Calculated properties

thermal atomic layer deposition of ruthenium on Ru(0001) from alternating pulses of Ru(CH2CHCH2)2(1,5-cyclooctadiene) and N2O, doses: 10 Pa for 2 s then 100 Pa for 10 s, with 5 s purges, cod: 1,5-cyclooctadiene by a mean-field microkinetic model on r2SCAN+rVV10//rev-vdW-DF2 (worse than guessing on published processes) (remark: this model missed its lab check; the model has no sink for the precursor's carbon, so any that stays limits growth; self-limited growth) -> net Ru growth per cycle (400 °C) 1.3 atoms/nm²